WTe2 (tungsten telluride), isolated sheet by HSE06 hybrid DFT -> computed Eg 1.67 eV
rhombohedral PbHgSSe [R3m], at 2 GPa by HSE06@PBE -> computed lowest direct bandgap 1.241 eV
orthorhombic Co-Ni-Al compound Co2NiAl [Pmmm] by EAM (force field) (remark: doubtful: it relaxed to a cell whose proportions differ from the given one's by over 8%; without LO-TO splitting) -> highest Γ-point phonon frequency 314 cm-1
vacancy-ordered double perovskite Rb2PtCl6 by TASK -> computed lowest direct bandgap 2.448 eV
Ga4AsSb3 [Cm], at 0.5 GPa by r2SCAN meta-GGA (remark: doubtful: the gap is so narrow that the bands may be crossed or inverted) -> computed lowest direct bandgap 0.093 eV; vs lab value: GaAs0.25Sb0.75 (alloy, F-43m) at ambient pressure: band gap = 0.68 eV (polycrystal, 300 K, optical)
tetragonal Ti-Al-Cu compound Ti2AlCu [P4mm] by EAM (force field) -> bulk modulus B0 67 GPa
monoclinic AuSbSe2 [C2/m] by RPBE+D3 -> computed Eg 0.00 eV
orthorhombic TiSiO4 [Cmmm] by HSE03 -> computed Eg 2.31 eV
hcp Cu [P63/mmc] by DFT-LDA -> electronic density of states near the Fermi level (within about 0.2 eV) 0.312 states/eV per atom, Fermi-surface average of vF 10.22 10⁵ m/s
WMoN2 [P3m1] by rVV10 -> electronic density of states near the Fermi level (within about 0.4 eV) 0.397 states/eV per atom
monoclinic MgCdZnO3 (magnesium cadmium zinc oxide) [P2_1], +3% biaxial strain in the (001) plane, other dimensions held by DFT (PBEsol) (remark: doubtful: it relaxed to a cell whose proportions differ from the given one's by over 8%) -> electron effective mass m* 0.19 m_0
orthorhombic AlSb (aluminum antimonide) [Pmmn] by DFT (PBEsol) -> electronic density of states near the Fermi level (within about 0.4 eV) 0.478 states/eV per atom